With r2SCAN on HSE06 geometries, we obtain for the H_i–H_i pair in c-BN (charge +1, spin 1/2, about C3v symmetry, nucleus: B with 4 N at 1.51 to 1.61 Å and 1 H at 1.57 Å, 1.57 Å from the atom with the most spin, mean of 3 alike) (remark: this charge is never the stable one) a ¹¹B nuclear quadrupole coupling eQV_zz/h of -0.73 MHz and an atomic spin population (Voronoi partitioning) of 0.006 electrons.